First-principles data

NbOSe, freestanding sheet by PET-OMat-S (machine-learned potential) => mean in-plane stiffness (2D Young's modulus) 101.0 N/m
Cs$_{2}$Se (cesium selenide), freestanding sheet by r2SCAN => mean in-plane stiffness (2D Young's modulus) 7.97 N/m
AlN, sheet by PET-MAD-S 1.6+D3(BJ) (machine-learned potential) => mean in-plane stiffness (2D Young's modulus) 127.6 N/m
GeSb2STe3, sheet by LDA => mean in-plane stiffness (2D Young's modulus) 89.49 N/m
GeSSe, freestanding sheet by rev-vdW-DF2 => mean in-plane stiffness (2D Young's modulus) 60.99 N/m
Sn2GeS6, sheet by LDA => mean in-plane stiffness (2D Young's modulus) 83.43 N/m
Bi2Te3, sheet by r²SCAN+D3(BJ) => mean in-plane stiffness (2D Young's modulus) 56.70 N/m
ReSSe, freestanding sheet by PET-OMat-S (machine-learned potential) => mean in-plane stiffness (2D Young's modulus) 45.78 N/m
MoSeTe, freestanding sheet by Stillinger-Weber (force field) => mean in-plane stiffness (2D Young's modulus) 89.48 N/m
SnCl2, sheet by PET-MAD-S 1.6 (machine-learned potential) => mean in-plane stiffness (2D Young's modulus) 17.29 N/m
GeS, sheet by PBE => mean in-plane stiffness (2D Young's modulus) 19.85 N/m
InTe (indium monotelluride), freestanding sheet by PET-OMat-S (machine-learned potential) => mean in-plane stiffness (2D Young's modulus) 37.37 N/m